Simulation summary

Crystal & Space group & Case & Theory & Result & observed \\
\hline
tetragonal CaPd₂AuBi intermetallic & P4/nmm, No. 129 & - & r²SCAN & volume 21.9 Å^3/atom & - \\
monoclinic Cu₂SiTe₃ & Cc, No. 9 & - & r²SCAN & formation energy per atom -0.11 eV per atom & - \\
monoclinic calcium manganese arsenide CaMnAs₂ & P2₁/m, No. 11 & transition: Néel & PBE linear response & Curie-Weiss temperature from linear response -3233 K & - \\
tetragonal rubidium iridium oxide Rb₂IrO₄ & I4/mmm, No. 139 & - & r²SCAN & ρ_calc 6.44 g/cc; cohesive energy per atom 4.03 eV per atom; N(EF) 0.35 per eV per atom & - \\
orthorhombic BaNbO₂N & Pmc2₁, No. 26 & - & r2SCAN+rVV10 & formation energy per atom -2.62 eV per atom & - \\
manganese metagermanate ilmenite & - & transition: Néel & r2SCAN+U fit to orders & θCW (fit to energies of magnetic configurations) -177 K; magnon bandwidth W from a fit to the energies of magnetic configurations 15 meV; magnon velocity from energy mapping 5.4 km/s & Curie-Weiss temperature = -310 K (ilmenite, fit below 300 K, magnetic susceptibility) \\
orthorhombic Co₂IBr₃ & P222₁, No. 17 & - & r²SCAN & ρ_calc 4.15 g/cc; cohesive energy per atom 3.00 eV per atom & - \\
Rb2CoMnS4 & C2 & - & r²SCAN & theoretical min. direct gap 0.48 eV & - \\